Simulation summary

Calculations on the (100) face of VHfTaC3 (space group No. 107) (9.4 Å thick) with HISS+SOC yield a calculated band gap of 0.0 eV. Calculations on AgCu (space group No. 123) with DFT-PBEsol yield a calculated band gap of 0.0 eV. Calculations on the (100) face of ScRhAu2 (space group No. 119) (8.1 Å thick) with r²SCAN+SOC yield a calculated band gap of 0.0 eV. Calculations on the (010) face of NaAuSe2 (space group No. 14) (12.5 Å thick) with HSE12s+SOC yield a calculated band gap of 0.7 eV. Calculations on the (100) face of Cu2GeSe2Te (space group No. 44) (4.0 Å thick) with hybrid DFT (HSE06) yield a calculated band gap of 1.3 eV. With hybrid DFT (HSE06), we obtain for CoCu4Al5 (space group No. 12) a calculated band gap of 0.0 eV. Calculations on the (001) surface of LaGa3 (space group C2/m) (6.9 Å film) with DFT (LDA) yield a calculated band gap of 0.0 eV. With DFT (LDA), we obtain for Ti2Pd2In (space group No. 127) a calculated band gap of 0.0 eV. Calculations on ScNiGa2 (space group No. 63) with PBEsol+DMFT yield a calculated band gap of 0.0 eV. With DFT (r2SCAN), we obtain for the (100) surface of Mo3IrPt2 (space group P2/m) (4.9 Å film) a calculated band gap of 0.0 eV. With BEEF-vdW, we obtain for SrIrIn2Ga2 (space group No. 51) a calculated band gap of 0.0 eV. Calculations on Cu2NiSn (space group P4/nmm) with DFT (r2SCAN) yield a calculated band gap of 0.0 eV.